Formula	Space group	Theory	Film's extinction coefficient k at 532 nm	Film's refractive index n at 532 nm
baddeleyite-type TiO₂	P2₁/c	r²SCAN with the gap of HSE06, with independent particles	0.00	2.58
Al₃BS₂	P6₃/mmc	r²SCAN with the gap of HSE06, with independent particles	0.01	2.61
TiSi₃C₄	P3m1	r²SCAN with the gap of HSE06, with independent particles	0.00	3.73